Simulation summary

HSE run on KPd2F6 (R-3) finished: formation enthalpy = -1.74 eV atom⁻¹
r²SCAN run on Hf4Mn5Fe3 (Amm2) finished: formation enthalpy = -0.16 eV atom⁻¹